DFT results

TiMoNi2Zn2 in P-3m1 was studied in GGA-PBEsol, where its formation energy per atom equals -0.2 eV per atom.